(10-10)-oriented NaSnN surface (P6₃mc) by r2SCAN+rVV10 -> surface formation energy 1.00 J m-2
(010)-oriented CaLaLuHfO₆ surface (Pc) by DFT (r2SCAN) -> surface formation energy 1.27 J m-2
Cs2SrF4 (Pbam), (010) surface by DFT (r2SCAN) -> surface formation energy 0.31 J m-2
(013)-oriented Be₁₁NiSe₁₂ surface (Fdd2) by DFT (r2SCAN) -> surface formation energy 0.30 J m-2
(10-12)-oriented hexagonal titanium diboride surface by DFT-PBEsol -> surface formation energy 4.09 J m-2
(20-1)-oriented SiHSeF surface (Pm) by r2SCAN+rVV10 (remark: may be polar) -> surface formation energy 0.17 J m-2
In2AsP (I-42d), (102) surface by DFT (r2SCAN) -> surface formation energy 0.65 J m-2
Sc₂SiO₅ (scandium oxyorthosilicate) (C2/c), (20-1) facet by DFT (r2SCAN) -> surface formation energy 1.14 J m-2